First-principles data

| compound | symmetry | system | theory | remark | result |
|---|---|---|---|---|---|
| Al3Nb | I4/mmm | randomly placed Nb vacancies, D022 structure, 6.2 per 100 lattice sites, or 25% of the Nb sites | r2SCAN on PBEsol geometries | - | N(E_F) 0.25 states/(eV atom) |
| hydroxyl-covered β-Ga₂O₃(010) surface bearing 5.8 terminal and 5.8 bridging OH groups nm⁻² | - | reaction O-H* + InCl3 → O-InCl2* + HCl (first ligand exchange), 1.37 nm² supercell | rev-vdW-DF2//r2SCAN+rVV10 | not checked against measurements | reactant adsorption energy (negative if bound) -1.84 eV; energy of reaction between isolated reactants and isolated products 0.22 eV; overall reaction energy at the best site found, separated reactants to separated products -1.20 eV |
| near-interface N vacancy in SiO₂/Si₃N₄ | - | within a-Si₃N₄, 1.8 Å beyond interface 1, first shell of 3 Si | TASK | one site in one model; the defect moves or rebonds away from this site; the same calculation in HSE06 missed its lab check | defect level (+1/-1) above E_V of a-Si₃N₄ 1.89 eV |
| wurtzite GaN | P6₃mc | N_Ga center, charge 0, C3v symmetry, local vibrational mode: the 2nd highest of 4 found about its light atoms, degenerate, in a phonon gap | RPBE at r2SCAN's lattice | its lab check passed, but had no case like this; the structure may be metastable in r2SCAN; further local modes may be missing; may depend on the cell's size and k-points | vibrational frequency in the harmonic approximation 445 cm-1 |
| cubic CaF₂ | Fm-3m | Nᵢ center | DD-RSH-CAM | a lower state may be missing; the guest may have taken a host atom's site; the host's gap may be too wide; this method missed its lab check | E(3−/2−) - E_VBM 11.37 eV; E_CBM - E(3−/2−) 1.97 eV |
| wurtzite BeO | P6₃mc | Mg_Be center, charge state -2 | PBEsol | - | separation between the magnesium atom and each of its 2 nearest oxygen atoms 1.84 angstrom; Mg–O bond-stretching force constant (2 nearest O neighbours) 13.7 eV/Å²; 3rd shortest Mg–O interatomic distance 1.88 angstrom; Mg–O stretching force constant for the 3rd nearest O atom 10.4 eV/Å²; Mg–O distance (4th nearest O atom) 1.91 angstrom; Mg–O stretching force constant for the 4th nearest O atom 8.6 eV/Å² |
| otherwise clean Si(001)-2×1 | - | reaction In(CH3)2* → InCH3* + CH3* (decomposition of an adsorbed fragment; the group's CH3 moves to a surface Si atom that is three or more bonds from its site, and its In atom bonds to a surface Si atom that is two bonds from its site) at the two atoms of one dimer (Si-In(CH3)2 and Si-CH3), 2.36 nm² cell | HSE06-D3(BJ)//r2SCAN+rVV10 | not checked against measurements; the surface rearranged as it relaxed | reaction energy to the product at the most stable site found -1.73 eV |
| gaseous InCpMe⁻ | - | singlet, rearranged, anion of: (cyclopentadienyl)(methyl)indium | ωB97X-D3(BJ) | - | In Hirshfeld charge 0.09 e |
| the reaction Ru(dmbd)(CO)3* → Ru(CH3C(CH2)C(CH2)CH2)(CO)3* + H* on Ru/Si-terminated CsCl-type RuSi(110) | - | dmbd: 2,3-dimethylbutadiene | harmonic transition-state theory on optB88-vdW//rev-vdW-DF2 | the same calculation in rev-vdW-DF2 missed its lab check on barriers | decadic logarithm of the forward rate coefficient in s⁻¹ at 200 °C 1.5; decadic logarithm of the forward rate coefficient in s⁻¹ at 300 °C 3.5; decadic logarithm of the forward rate coefficient in s⁻¹ at 400 °C 4.8; log10 of the backward rate constant in site⁻¹ s⁻¹ at 300 °C and unit coverages -3.1; base-10 logarithm of the reactive sticking coefficient at 300 °C -6.6 |
| the gas-phase ligand exchange Co(tmeda)Cl2 + AlH3 → CoH(tmeda)Cl + AlH2Cl | - | tmeda: tetramethylethylenediamine | ωB97X-D3(BJ) | - | 298 K reaction entropy at 1 bar 24.6 J/(mol K); ZPE correction to ΔH_rxn 0.5 kJ/mol |
| low-density amorphous InGaZnO₄ (5.53 g/cm³) | - | O atom (neighbours Zn at 1.96 Å (which has 4 O), In at 2.08 Å (4 O), In at 2.13 Å (5 O), In at 2.46 Å (5 O); 2.51 Å from the defect) at an O vacancy (charge +2; the missing O was bonded to 1 In, 1 Ga and 1 Zn; nearest metals Ga at 2.0 Å, Zn at 2.1 Å, In at 2.3 Å, Ga at 2.6 Å and Ga at 3.3 Å), spectral broadening 1 eV, measured ZnO peak used as the energy calibration standard | r2SCAN with half a core hole | not checked against measurements; a learned potential made the glass; includes a lasting rearrangement of the glass | X-ray absorption cross-section σ at O K-edge peak 1 of 3 1.00 Mb; maximum cross-section σ_max of O K-edge absorption peak 2 of 3 1.03 Mb; O K-edge XAS peak height (absolute cross section, 3rd of 3 peaks) 0.51 Mb |
| monoclinic HfO₂ | - | C_O-C_O complex, most stable geometry for each charge state | DD-r2SCAN | not checked against measurements | relaxation volume of the defect with charge 0 8.4 Å^3; slope of the defect formation energy versus biaxial strain in the (001) plane (tensile positive) for charge state 0 -47 meV/%; slope of defect formation energy vs. axial tensile strain, uniaxial stress in the [100] direction, q = 0 17 meV/% |
| NH₃ adsorbed on the Mo (321) facet | - | - | optB88-vdW//rev-vdW-DF2 | the same calculation in rev-vdW-DF2 missed its lab check | adsorption energy E_ads (negative = bound) -1.19 eV |
| amorphous In-Ga-Zn oxide (In:Ga:Zn = 5:1:6) | - | In atom (with a share of the trapped electrons; neighbours O at 2.06, 2.13, 2.25 and 2.27 Å; nearest metal Zn at 3.18 Å; 1.96 Å from the defect) at an O vacancy holding one H (charge -1; as H on metal; the missing O was bonded to 1 In, 1 Ga and 1 Zn; nearest metals In at 1.7 Å, In at 2.0 Å, In at 2.3 Å, Zn at 2.3 Å and Zn at 3.7 Å) | LAK ΔSCF on r2SCAN geometries | not checked against measurements; a learned potential made the glass; the structure isn't a minimum in HSE06; metals trap two of the electrons, and in HSE06 such forms are almost never as stable as charge +1; without the cell's charged background, about 0.2 eV higher per unit of positive charge | In 3d core-level binding energy shift relative to the In average in the defect-free film -0.40 eV |
| gaseous pentaethoxotantalum (Ta(OEt)5) | - | O atom (bonded to C and Ta; one of 5 alike), molecule in isolation | PBEsol ΔSCF on r2SCAN+rVV10 geometries | its lab check passed, but lacked some of these elements | binding energy E_b of the oxygen 1s level with respect to the vacuum level on a scale anchored to one measured peak 536.79 eV; O 1s core-level shift with respect to O bound to 2 H atoms in gaseous H₂O -3.11 eV |
| β-Si₃N₄(0001) surface terminated with 6.0 NH₂ and 6.0 NH per nm² | - | gain peak (mostly the symmetric Si-H stretch of SiH2 bonded to I and N) in the infrared difference spectrum (after less before, reacting groups only, field normal to the surface, 20 cm-1 line width) of the step N-H* + SiH2I2 → N-SiH2I* + HI, 1.5 nm² surface cell | r2SCAN+rVV10 | not checked against measurements; the product may have lower forms | IR intensity gained per cell (single-line equivalent at equal height) 13 km/mol |
| a shorted capacitor of polar (Pca21) Hf0.5Zr0.5O2 (001) between W(110) electrodes | - | 8 cation planes thick, ordered alloy, bcc W strained to fit the film, abrupt single-domain model, polarization counted from cubic fluorite, with 1/2 O removed and 1/2 F added for each outermost cation at its top interface, polarized away from the top interface | LDA on r2SCAN+rVV10 geometries | not checked against measurements | out-of-plane internal field E_int in the film (positive if parallel to the polarization) 2.6 MV/cm |
| gas-phase reaction Zr2Cl8 → 2 ZrCl4 | - | - | ωB97M-V//PBE0-D3(BJ) | not checked against measurements | 298 K dissociation enthalpy 42.4 kJ/mol |
| gas-phase DI process e⁻ + PH₂(NH₂) → 2e⁻ + PH₂⁺ + NH₂ | - | - | r2SCAN-D4//ωB97X-D3(BJ) | not checked against measurements | thermochemical threshold at 0 K 13.11 eV |
| Hf-doped rutile TiO₂ (1 Hf replacing Ti in 8 formula units) | - | single-domain (001) film, 0% epitaxial strain, C2/m phase, parent rutile axes a ≤ b, T = 0 K, fixed strain | r2SCAN+rVV10 with PBEsol's Born charges and ε∞ | this method missed its lab check; undoped rutile TiO2 comes out much too soft | large-signal out-of-plane permittivity over ±1 MV/cm 212; induced polarization along the film normal at E = 1 MV/cm 18.68 μC/cm²; electrostatic energy density stored at 1 MV/cm along the film normal 8.64 J/cm³ |
| monoclinic HfZrO₄ | Pc | Hᵢ center, polar orthorhombic phase, Hf and Zr in alternate (001) planes, charge -1, C1 symmetry, local vibrational mode: the 3rd highest of 3 | PBEsol at r2SCAN's lattice | - | harmonic mode frequency ω (96-site supercell, Brillouin zone sampled at one point) 1040 cm-1 |
| N(CH₃)₂ adsorbed on the Hf/N-terminated HfN(100) surface | - | - | r2SCAN+rVV10//rev-vdW-DF2 | the same calculation in rev-vdW-DF2 missed its lab check; the program warned about an electronic state | energy of formation from CH₄(g), NH₃(g) and H₂(g) 0.60 eV |
| an adatom of Hf on free-standing monolayer 2H-MoSe2 | - | - | HSE06 | the same atoms are lower as another defect; the spin is unsure; such sites, shapes and spins missed their lab check | net spin magnetic moment (q = +2) 2 μ_B |
| gas-phase reaction BH2N(C(CH3)(NCH(CH3)2))(CH(CH3)2) → BH2N(C(CH3)(NCHCH3))(CH(CH3)2) + CH3 | - | - | RPBE//PBE0-D3(BJ) | not checked against measurements | ΔH_298K of reaction 262.0 kJ/mol |